Calculated properties

Formula, System, Method, Remark, Result
gas-phase reaction WOCl4(py) → WOCl4 + pyridine, py: pyridine, a collision-limit estimate on r2SCAN-D4//PBE0-D3(BJ), not checked against measurements, log₁₀ of the upper-bound high-pressure-limit rate coefficient in s⁻¹ at 200 °C 8.8; log₁₀ of the upper-bound high-pressure-limit rate coefficient in s⁻¹ at 300 °C 10.5; log₁₀ of the upper-bound high-pressure-limit rate coefficient in s⁻¹ at 400 °C 11.7
gas-phase reaction GaCl3(CO) → GaCl3 + CO, -, a collision-limit estimate on ωB97M-V//PBE0-D3(BJ), not checked against measurements; at the collision or kT/h limit, log₁₀ of the upper-bound high-pressure-limit rate coefficient in s⁻¹ at 200 °C 13.0
the gas-phase reaction Ge(NMe2)3(OH) → Ge(NMe2)2(OH) + NMe2, -, a collision-limit estimate on r2SCAN-D4//PBE0-D3(BJ), not checked against measurements, log₁₀ of the upper-bound high-pressure-limit rate coefficient in s⁻¹ at 200 °C -8.5; log₁₀ of the upper-bound high-pressure-limit rate coefficient in s⁻¹ at 300 °C -3.5; log₁₀ of the upper-bound high-pressure-limit rate coefficient in s⁻¹ at 400 °C 0.0
gas-phase reaction Ge(guan)2 → Ge(guan) + guan, "guan: N,N'-diisopropyl-2-dimethylamidoguanidinato", a collision-limit estimate on PBE0-D3(BJ), not checked against measurements, log₁₀ of the upper-bound high-pressure-limit rate coefficient in s⁻¹ at 200 °C -8.8; log₁₀ of the upper-bound high-pressure-limit rate coefficient in s⁻¹ at 300 °C -3.5; log₁₀ of the upper-bound high-pressure-limit rate coefficient in s⁻¹ at 400 °C 0.2
the gas-phase reaction AlHMe2 → AlHMe + Me, -, a collision-limit estimate on PBE0-D3(BJ), not checked against measurements, log₁₀ of the upper-bound high-pressure-limit rate coefficient in s⁻¹ at 200 °C -18.6; log₁₀ of the upper-bound high-pressure-limit rate coefficient in s⁻¹ at 300 °C -12.2; log₁₀ of the upper-bound high-pressure-limit rate coefficient in s⁻¹ at 400 °C -7.7
gas-phase reaction P(vinyl)3 → P(vinyl)2 + vinyl, -, a collision-limit estimate on r2SCAN-D4//PBE0-D3(BJ), not checked against measurements, log₁₀ of the upper-bound high-pressure-limit rate coefficient in s⁻¹ at 200 °C -10.8; log₁₀ of the upper-bound high-pressure-limit rate coefficient in s⁻¹ at 300 °C -5.6; log₁₀ of the upper-bound high-pressure-limit rate coefficient in s⁻¹ at 400 °C -1.9
the gas-phase reaction BMe2(CH2Ph) → BMe2 + CH2Ph, -, a collision-limit estimate on ωB97M(2)//PBE0-D3(BJ), not checked against measurements, log₁₀ of the upper-bound high-pressure-limit rate coefficient in s⁻¹ at 200 °C -23.2; log₁₀ of the upper-bound high-pressure-limit rate coefficient in s⁻¹ at 300 °C -15.7; log₁₀ of the upper-bound high-pressure-limit rate coefficient in s⁻¹ at 400 °C -10.4
gas-phase reaction LaF3 → LaF2 + F, -, a collision-limit estimate on ωB97M(2)//PBE0-D3(BJ), not checked against measurements, log₁₀ of the upper-bound high-pressure-limit rate coefficient in s⁻¹ at 200 °C -53.8; log₁₀ of the upper-bound high-pressure-limit rate coefficient in s⁻¹ at 300 °C -41.5; log₁₀ of the upper-bound high-pressure-limit rate coefficient in s⁻¹ at 400 °C -32.8